Crystal & System & Method & Remark & Vertical CTL (-1 → 0) referenced to the VBM of a-HfO2 [eV] & Lattice relaxation energy following the vertical -1 → 0 transition [eV] & Configuration coordinate displacement ΔQ for the 0/-1 transition [amu^½ Å] \\
\hline
interstitial H near the a-HfO2/a-Al2O3 interface & 1.4 Å into the amorphous Al2O3 from interface 2, bonded to 1 O at charge +1, bonded to 2 Hf at charge -1 & HSE06 & one site in one model; a metastable level; the H stays a proton, with its electrons on the stack's own atoms; not converged with the cell's size; its depth differs with its charge; this method missed its lab check; includes rebonding & -0.04 & 1.98 & 13.1 \\